Simulation summary

[r2SCAN+rVV10//rev-vdW-DF2] reaction Pt(acac)2(g) + 2 AlH3(N(CH3)3)(g) → Pt(s) + 2 AlH2(acac)(g) + 2 N(CH3)3(g) + H2(g), acac: acetylacetonate (remark: this method missed its lab check, putting depositions too far uphill): reaction energy (electronic) = -3.83 eV, Gibbs free energy of reaction at 200 °C and 1 bar partial pressure of each gas = -5.39 eV, Gibbs free energy of reaction at 300 °C and 1 bar partial pressure of each gas = -5.68 eV, Gibbs free energy of reaction at 400 °C and 1 bar partial pressure of each gas = -5.97 eV
[rev-vdW-DF2] TiI4(g) + 4 SiH3CH3(g) → TiSi2(s) + 2 SiI2(g) + 4 H2(g) + 4 CH4(g) (remark: this method missed its lab check, putting depositions too far uphill): reaction energy (electronic) = 1.26 eV, Gibbs free energy of reaction at 200 °C and 1 bar partial pressure of each gas = -1.45 eV, Gibbs free energy of reaction at 300 °C and 1 bar partial pressure of each gas = -2.00 eV, Gibbs free energy of reaction at 400 °C and 1 bar partial pressure of each gas = -2.55 eV
[rev-vdW-DF2] reaction 5 Mo(C6H6)2(g) + 3 SiH3CH3(g) → Mo5Si3(s) + 21/2 C6H6(g) + 15/2 H2(g) (remark: this method missed its lab check, putting depositions too far uphill): reaction energy (electronic) = -8.57 eV, Gibbs free energy of reaction at 200 °C and 1 bar partial pressure of each gas = -15.33 eV, Gibbs free energy of reaction at 300 °C and 1 bar partial pressure of each gas = -16.61 eV, Gibbs free energy of reaction at 400 °C and 1 bar partial pressure of each gas = -17.89 eV
[rev-vdW-DF2] the reaction 2 NiCp2(g) + 3 Al(C2H5)3(g) → Ni2Al3(s) + 4 CpH(g) + 9 C2H4(g) + 5/2 H2(g) (remark: this method missed its lab check, putting depositions too far uphill): reaction energy (electronic) = 3.02 eV, Gibbs free energy of reaction at 200 °C and 1 bar partial pressure of each gas = -4.49 eV, Gibbs free energy of reaction at 300 °C and 1 bar partial pressure of each gas = -5.85 eV, Gibbs free energy of reaction at 400 °C and 1 bar partial pressure of each gas = -7.18 eV
[optB88-vdW//rev-vdW-DF2] reaction 1/2 [ScBr3]2(g) + 5/2 SiH3N(CH3)2(g) → ScSi(s) + 5/2 CH3NCH2(g) + 3/2 SiBr2(g) + 5 H2(g) (remark: this method missed its lab check, putting depositions too far uphill): reaction energy (electronic) = 7.02 eV, Gibbs free energy of reaction at 200 °C and 1 bar partial pressure of each gas = 2.72 eV, Gibbs free energy of reaction at 300 °C and 1 bar partial pressure of each gas = 1.97 eV, Gibbs free energy of reaction at 400 °C and 1 bar partial pressure of each gas = 1.20 eV
[rev-vdW-DF2] reaction HfCpCl3(g) + SiH3CH3(g) → HfSi(s) + 8/7 CpH(g) + 2/7 CH4(g) + 3 HCl(g) (remark: this method missed its lab check, putting depositions too far uphill): reaction energy (electronic) = 4.35 eV, Gibbs free energy of reaction at 200 °C and 1 bar partial pressure of each gas = 2.87 eV, Gibbs free energy of reaction at 300 °C and 1 bar partial pressure of each gas = 2.59 eV, Gibbs free energy of reaction at 400 °C and 1 bar partial pressure of each gas = 2.30 eV
[optB88-vdW//rev-vdW-DF2] Ni(CO)4(g) + 2 O2(g) → Ni(s) + 4 CO2(g) (remark: this method missed its lab check, putting depositions too far uphill): reaction energy (electronic) = -9.82 eV, Gibbs free energy of reaction at 200 °C and 1 bar partial pressure of each gas = -9.92 eV, Gibbs free energy of reaction at 300 °C and 1 bar partial pressure of each gas = -9.96 eV, Gibbs free energy of reaction at 400 °C and 1 bar partial pressure of each gas = -10.01 eV
[r2SCAN+rVV10//rev-vdW-DF2] the reaction Co(iPr-amd)2(g) + CH3CH2OH(g) → Co(s) + 2 HiPr-amd(g) + CH3CHO(g), HiPr-amd: N,N'-diisopropylacetamidine, iPr-amd: N,N'-diisopropylacetamidinate (remark: this method missed its lab check, putting depositions too far uphill): reaction energy (electronic) = -0.34 eV, Gibbs free energy of reaction at 200 °C and 1 bar partial pressure of each gas = -1.39 eV, Gibbs free energy of reaction at 300 °C and 1 bar partial pressure of each gas = -1.59 eV, Gibbs free energy of reaction at 400 °C and 1 bar partial pressure of each gas = -1.80 eV